formula	symmetry	functional	result
triclinic Ti3O5(SO3)	P1	r2SCAN+U	hole mass (at 14° from a) 5.3 m_e; hole mass (at 15° from the normal to the ab plane) 12 m_e; hole mass (at 5° from the normal to the ac plane) 15 m_e
triclinic C16H11Cl4CsO6	P-1	r2SCAN+rVV10	hole mass (along a) 2.1 m_e; hole mass (at 14° from the normal to the ac plane) 48 m_e
LiTlPtF6	P-31c	r²SCAN	hole mass (in the ab plane) 4.8 m_e; hole mass (along c) 1.5 m_e
AcI3	P63/m	r2SCAN+rVV10	hole mass (in the ab plane) 2.4 m_e; hole mass (along c) 1.1 m_e